compound, symmetry, system, functional, remark, result
NiPd5Sn8, P1, -, DFT-r2SCAN, -, V/N 20.1 Å³/atom
Ti7Bi, I4/mmm, "Sc substituting for Ti (next to 4 Bi and 8 Ti), 1 in 28", DFT-HSE06, doubtful: it includes the strain energy of another functional's geometry, ΔE_sub -0.33 eV
orthorhombic ordered Cs0.75Rb0.25AuO, "Imm2, #44", -, DFT-HSE06, -, calculated energy gap 2.55 eV
cubic Hf7Ta, "Im-3m, #229", -, DFT-PBEsol, -, formation energy from the elements 0.18 eV per atom
monoclinic ordered In0.6Ga0.4P0.4As0.6, "Cm, #8", "point defect Ge_P (next to 2 Ga and 2 In), 1/6 substitution", r2SCAN+rVV10+SOC, doubtful: it includes the strain energy of another functional's geometry, ΔE_sub 1.41 eV
RhSb3S8, R-3m, -, HSEsol, -, DOS near EF (about ±0.4 eV) 0.332 states/eV per atom
tetragonal LaAu4Ga3, "P4/mmm, #123", "point defect Al_Ga (5-fold site), 1/12 substitution", DFT-PBEsol, -, DOS near EF (about ±0.4 eV) 0.437 states/eV per atom
monoclinic Mn3CuFe6Al6, "C2, #5", -, MACE-MPA-0 (machine-learned potential), -, bulk elastic modulus 123 GPa
orthorhombic LaBrI2, "Cmcm, #63", "ultrathin sheet, number of layers: 2", rVV10, -, cleavage energy 0.29 J m-2
A15 Nb3Pt, -, "point defect Ca_Pt, 1/8 substitution", r2SCAN+SOC, -, DOS near EF (about ±0.4 eV) 0.983 states/eV per atom
Mg2TiSn, P4/mmm, -, HISS, -, DOS near EF (about ±0.4 eV) 0.400 states/eV per atom
hexagonal Hf6CuAs2, "P-62m, #189", -, DFT-r2SCAN, -, formation energy from the elements -0.65 eV per atom